Simulation summary

Crystal	System	Functional	Remark	Segregation energy ΔE_seg from a bulk Ru substitutional site (negative if bound) [eV]
Co solute at the (10-13)[1-210] symmetrical tilt grain boundary in hcp Ru	replacing Ru at the most compressed boundary site, coverage of one solute atom per 0.67 nm²	r²SCAN	this method missed its lab check	-0.32